Computed values

monoclinic GaHg₂CuTe₂S₂ [C2] by r2SCANh (remark: doubtful: it includes the strain energy of another functional's geometry) -> energy of mixing from CuHg2GaS4 and CuHg2GaTe4 in the I-42m structure 22.34 meV/atom